Q: What does hybrid DFT (HSE06) give for ordered CuAlTe₁.₅Se₀.₅(201̄) (C2) (Cu termination above Se, from the bulk band edges)?
A: The IP is 5.47 eV.